First-principles data

an adatom of O on free-standing monolayer 1T-ZrS2 by r²SCAN+rVV10 (remark: the same atoms are lower as another defect; such values missed their lab check) → trap level Et − Ev (+/0) -0.02 eV, trap depth Ec − Et (+/0) 1.55 eV, (+1/0) charge transition level relative to the vacuum level -6.82 eV, trap level Et − Ev (0/2−) 1.71 eV, trap depth Ec − Et (0/2−) -0.17 eV, (0/-2) charge transition level relative to the vacuum level -5.09 eV
sinoite (disilicon dinitride oxide), Al(i) by DD-RSH-CAM (remark: a lower state may be missing; the guest may have taken a host atom's site; the host's gap may be too wide; this method missed its lab check) → trap level Et − Ev (+/0) 5.05 eV, trap depth Ec − Et (+/0) 3.06 eV, trap level Et − Ev (0/−) 5.67 eV, trap depth Ec − Et (0/−) 2.44 eV, trap level Et − Ev (−/2−) 6.32 eV, trap depth Ec − Et (−/2−) 1.79 eV
diamond cubic silicon, Zn(Si)-V(Si) associate, in its lowest form at each charge by DFT-r2SCAN (remark: the spin is unsure) → trap level Et − Ev (−/2−) 0.75 eV, linear pressure coefficient of ε(-1/-2) − E_VBM 84 meV/GPa, pressure coefficient of EC − ε(-1/-2) -102 meV/GPa
wurtzite aluminum nitride, Ru(Al), in its lowest form at each charge by DFT-r2SCAN (remark: not checked against measurements) → trap level Et − Ev (+/0) 2.32 eV, linear pressure coefficient of ε(+1/0) − E_VBM 5 meV/GPa, pressure coefficient of EC − ε(+1/0) 37 meV/GPa
interstitial O in amorphous InGaZnO4 of low density (5.24 g/cm³), at a site where it rests at charge 0 as a peroxide ion, with O bonded to Ga at 1.93 Å, In at 2.28 Å, and O bonded to Zn at 1.96 Å, In at 2.22 Å by HSE06 (relaxed in HSE06) (remark: a learned potential made the glass; not checked against measurements, and a related check on crystals missed; one site in one model) → trap level Et − Ev (0/2−) 1.57 eV
(P_S–V_S) pair, both in one S plane, in free-standing trigonal-prismatic (2H) monolayer WS2 by rev-vdW-DF2 (remark: such values missed their lab check) → trap level Et − Ev (+/0) -0.29 eV, trap depth Ec − Et (+/0) 2.15 eV, (+1/0) charge transition level relative to the vacuum level -6.22 eV, trap level Et − Ev (0/−) 0.56 eV, trap depth Ec − Et (0/−) 1.30 eV, (0/-1) charge transition level relative to the vacuum level -5.37 eV
diamond (carbon), Ni(i) by DFT-HSE06 (remark: a lower state may be missing; less sure for a partly filled d or f shell; the host's gap may be too narrow; this method missed its lab check) → trap level Et − Ev (+/0) 0.57 eV, trap depth Ec − Et (+/0) 4.73 eV
substitutional Mn on the Hf site in freestanding 1T-HfSe2 monolayer by rev-vdW-DF2 (remark: such values missed their lab check) → trap level Et − Ev (0/−) 0.51 eV, trap depth Ec − Et (0/−) 0.06 eV, (0/-1) charge transition level relative to the vacuum level -5.18 eV, trap level Et − Ev (−/2−) 1.00 eV, trap depth Ec − Et (−/2−) -0.43 eV, (-1/-2) charge transition level relative to the vacuum level -4.69 eV
an adatom of In on free-standing monolayer 1T-HfS2 by DFT-HSE06 (remark: a shallow level, mostly set by the cell's size; depends on the cell's size; such values missed their lab check) → trap level Et − Ev (+/0) 1.90 eV, trap depth Ec − Et (+/0) 0.28 eV, (+1/0) charge transition level relative to the vacuum level -5.16 eV
vanadium occupying one Mo lattice site in 2H-MoS2 (free-standing monolayer, εxx = εyy = +2%) by rev-vdW-DF2 (remark: such values missed their lab check) → trap level Et − Ev (+/0) -0.26 eV, trap depth Ec − Et (+/0) 1.58 eV, (+1/0) charge transition level relative to the vacuum level -6.32 eV, trap level Et − Ev (0/−) 0.50 eV, trap depth Ec − Et (0/−) 0.81 eV, (0/-1) charge transition level relative to the vacuum level -5.55 eV
As on N's site in free-standing monolayer h-BN by r²SCAN+rVV10 (remark: such values missed their lab check) → trap level Et − Ev (0/−) 5.21 eV, (0/-1) charge transition level relative to the vacuum level -0.83 eV
free-standing 2H-WSe2 monolayer with Fe at the Se site by r²SCAN+rVV10 (remark: such values missed their lab check) → trap level Et − Ev (+/0) 0.54 eV, trap depth Ec − Et (+/0) 1.16 eV, (+1/0) charge transition level relative to the vacuum level -4.80 eV, trap level Et − Ev (0/−) 1.54 eV, trap depth Ec − Et (0/−) 0.16 eV, (0/-1) charge transition level relative to the vacuum level -3.81 eV
monoclinic ScAl7N8 in Cm, Ru(Al), an ordered alloy, on the 2a site with 4 N neighbours at a mean 1.91 Å by r²SCAN with HSE06 band edges (remark: less sure for a partly filled d or f shell; an unsure finite-size correction; the carriers may be the host's own; a charge may not be stable; the host's gap may be too narrow) → trap level Et − Ev (3+/2+) 0.36 eV, trap depth Ec − Et (3+/2+) 4.99 eV
free-standing 2H-MoSe2 monolayer with Sb at the Mo site by r²SCAN+rVV10+SOC (remark: such values missed their lab check) → trap level Et − Ev (+/0) -0.05 eV, trap depth Ec − Et (+/0) 1.51 eV, (+1/0) charge transition level relative to the vacuum level -5.53 eV, trap level Et − Ev (0/−) 0.74 eV, trap depth Ec − Et (0/−) 0.73 eV, (0/-1) charge transition level relative to the vacuum level -4.74 eV
ZnTe in F-43m, interstitial Al by DFT-HSE06 (remark: a lower state may be missing; the guest may have taken a host atom's site; spin-orbit coupling matters here, and is left out; this method missed its lab check) → trap level Et − Ev (2+/+) 0.66 eV, trap depth Ec − Et (2+/+) 1.66 eV
alpha-Al2O3 in R-3c, vacancy of O, in its lowest form at each charge by DD-r²SCAN (remark: not checked against measurements) → trap level Et − Ev (+/0) 5.23 eV, linear pressure coefficient of ε(+1/0) − E_VBM -11 meV/GPa, pressure coefficient of EC − ε(+1/0) 61 meV/GPa
monoclinic hafnium dioxide, As(i) by G0W0@r²SCAN + r²SCAN relaxation energies (remark: a lower state may be missing; an unsure finite-size correction; the host's gap may be too narrow; not converged with the cell's size; not checked against measurements) → trap level Et − Ev (5+/3+) 0.98 eV
interstitial O in amorphous In-Ga oxide (In:Ga = 1:2), at a site where it rests at charge 0 as a peroxide ion, with O bonded to Ga at 1.95 Å, In at 2.31 Å, In at 2.54 Å, and O bonded to In at 2.19 Å, In at 2.22 Å, In at 2.49 Å by DFT-r2SCAN (remark: a learned potential made the glass; not checked against measurements, and a related check on crystals missed; one site in one model) → trap level Et − Ev (0/2−) 0.59 eV
triclinic HZO (HfZrO4) in P-1, Si(i), an ordered alloy by G0W0@r²SCAN + r²SCAN relaxation energies (remark: a lower state may be missing; an unsure finite-size correction; the host's gap may be too narrow; not converged with the cell's size; not checked against measurements) → trap level Et − Ev (4+/2+) 3.67 eV
substitutional N on the Si site in freestanding MoSi2N4 monolayer by r²SCAN+rVV10 (remark: an unsure charge correction; such values missed their lab check) → trap level Et − Ev (−/2−) 1.96 eV, trap depth Ec − Et (−/2−) -0.06 eV, (-1/-2) charge transition level relative to the vacuum level -3.51 eV
4H-silicon carbide, Li(i) by HSE06 + a hydrogenic model with r²SCAN's band mass (remark: a lower state may be missing; the host's gap may be too narrow; this method missed its lab check) → trap level Et − Ev (+/0) 3.09 eV, trap depth Ec − Et (+/0) 0.05 eV
wurtzite InN in P63mc, Ge on In's site by HSE06 + a hydrogenic model with r²SCAN's band mass (remark: an unsure finite-size correction; this method missed its lab check) → trap level Et − Ev (+/0) 0.68 eV, trap depth Ec − Et (+/0) 0.00 eV
B1 magnesia, N(O) by DD-RSH-CAM (remark: the host's gap may be too wide; this method missed its lab check) → trap level Et − Ev (+/0) 2.50 eV, trap depth Ec − Et (+/0) 6.03 eV, trap level Et − Ev (0/−) 3.94 eV, trap depth Ec − Et (0/−) 4.59 eV
O-site N in amorphous Ga-Zn mixed oxide ([Ga]:[Zn] = 2:1), at an O site originally bonded to Ga at 1.85 Å, Ga at 1.92 Å, Zn at 2.20 Å, Zn at 2.24 Å by DFT-HSE06 (remark: a learned potential made the glass; not checked against measurements, and a related check on crystals missed; one site in one model; may include the glass's own relaxation) → trap level Et − Ev (+/−) 1.79 eV